Computed values

formula; case; functional; shortest bond length from La to the ligand's carbonyl O [Å]; longest bond length from La to the ligand's carbonyl O [Å]; shortest La–O_w bond distance [Å]; longest La–water bond distance [Å]
[La(C5H7O2)(H2O)7]²⁺(aq); "tricapped trigonal prismatic, singlet, ligand bound by 2 carbonyl O; ligand, in any protonation state: acetylacetonate"; B3LYP-D4/C-PCM with no outer waters; 2.485; 2.524; 2.662; 2.696